DFT results

As8Ca4Hf3Sc (space group R-3m) by r²SCAN => plasma frequency ωp 2.53 eV, rms Fermi velocity ⟨v_F²⟩^(1/2) 5.66 ×10⁵ m/s, product of resistivity and mean free path 45.7 ×10⁻¹⁶ Ω m², minimum plasma frequency 1.99 eV, largest principal value of ωp 2.76 eV, resistivity scaling figure of merit ρλ for the best axis 37.7 ×10⁻¹⁶ Ω m²